Task: estimate the ωB97M-V/SMD//B3LYP-D4 result for Si–Ge bond cleavage in Si(GeH3)(OH)2-GeH3 (a cluster model of SiGe) by F⁻ in aqueous solution (no further explicit waters, etchant at 1 mol/L, associative path) (remark: this method missed its lab check; in ωB97M-V/SMD it lies below a neighboring minimum, so is no barrier from that side; with so few waters the separated reactants lie too high, so the etchant seems too reactive).
Answer: Gibbs energy of the Si–Ge cleavage transition state (TS2) at 25 °C measured from the reactants at infinite separation -58.5 kJ mol⁻¹

Task: estimate the PBE0-D3(BJ)/SMD//B3LYP-D4 result for cleavage of Si-O in Si(CH2OH)(OH)2-OSiH3 by the HF/H3O⁺ pair in water, Si(CH2OH)(OH)2-OSiH3 being a cluster model of either a low-k film or a silane monolayer (3 further explicit waters, etchant at 1 mol/L, its parts already together, associative path) (remark: this method missed its lab check; in ωB97M-V/SMD it lies below a neighboring minimum, so is no barrier from that side).
Answer: ΔG(separated reactants → TS2) at 25 °C (H transfer) 38.7 kJ mol⁻¹ and G(TS3, Si-O breaking) − ΣG(isolated reactants) at 25 °C 28.7 kJ mol⁻¹

Q: What does ωB97M-V/C-PCM//B3LYP-D4 give for HF-mediated Ge–O cleavage of Ge(OH)3-OSiH3 in water (cluster model for the oxide of SiGe) (2 further explicit waters, etchant at 1 mol/L, associative path) (remark: this method missed its lab check; in ωB97M-V/SMD it lies below a neighboring minimum, so is no barrier from that side)?
A: The ΔG(separated reactants → TS2) at 25 °C (H transfer) is 23.4 kJ mol⁻¹.

Q: What does ωB97M-V/SMD//B3LYP-D4 give for oxalic-acid-induced rupture of the W-O linkage in the WO2(OH)-OWO2OH cluster (a model of WO3) in aqueous solution (3 further explicit waters, etchant at 1 mol/L, a path on which the metal first binds the new group) (remark: this method missed its lab check; no saddle was found, so a constrained structure stands in for it; includes the metal's uptake of water; the metal may hold too few waters; forms with a further bridge, which can be much lower, were left out)?
A: The ΔG(separated reactants → transition state 2) for forming the W–O bond at 25 °C is -12.7 kJ mol⁻¹.